Computed values

compound  symmetry  theory  remark  result
AlP4Si3Tl  No. 8  r²SCAN+rVV10  -  ΔE vs. competing phases 52 meV/atom
FNTi  No. 109  r²SCAN+D4  -  mass per unit volume 3.64 g/cm³; ΔE vs. competing phases 180 meV/atom
Ca3Li2S4  No. 15  r2SCAN meta-GGA  -  V/N 21 Å³ per atom
fcc HRu  -  r²SCAN+rVV10  -  mass per unit volume 10.92 g/cm³; ΔE vs. competing phases 131 meV/atom; cohesive energy (E_coh) 4.39 eV/atom; electronic density of states at the Fermi level N(EF) 0.53 per eV per atom
Cs4H2Mo3O12  No. 43  r2SCAN meta-GGA  -  calculated direct gap Eg^dir 4.74 eV
LaOI  P4/nmm  r²SCAN+D4  -  magnetic moment per atom 0.0 μB per atom
P2Pt3 (0 1 1)  No. 56  r2SCAN meta-GGA  -  surface energy per unit area 1.3 J m-2
SnS grown at 300 °C and anion share 1 with Na and Pb doping concentrations of 10^18.52 and 10^18.4 cm⁻³  -  HSE (33% exact exchange) defect energies in mass action  -  log10 p (cm^-3) 18.54; log10 of the solubility limit in cm⁻³ 19.01; chemical-potential supersaturation -0.113 eV
ordered In0.25Al0.75N  No. 6  r2SCAN meta-GGA  -  mass per unit volume 4.51 g/cm³; cohesive energy (E_coh) 5.22 eV/atom
S12Sn5Zr  No. 10  HSE06+D3  -  calculated electronic band gap 1.4 eV
CaNi4Y (1 1 1)  No. 216  r2SCAN meta-GGA  -  surface energy per unit area 1.4 J m-2
Ag3Te2 (0 0 1)  No. 129  r2SCAN meta-GGA  -  surface energy per unit area 0.1 J m-2
H2Mg7O8  No. 164  DD-RSH-CAM  -  calculated smallest vertical gap relative to the band gap Eg, both from DD-RSH-CAM 0.00 eV
YCBr  C2/m  optB86b-vdW  -  energy of exfoliation 17.7 meV Å⁻²
CuAlO2 (dopant: Mg, doping density: 10^19.3/cm³, growth: 700 °C at anion share 1 and Cu share 0)  -  VASP (PBEsol)  -  acceptor transition level relative to the VBM 0.541 eV; log10 of the compensating charge density in e/cm³ 14.08
BaF6Os  No. 148  r2SCAN meta-GGA  the magnetic order is undecided  maximum local magnetic moment 1.03 μB; magnetization 0.20 T; energy of the lowest non-ferromagnetic order relative to the ferromagnetic state 1 meV per magnetic atom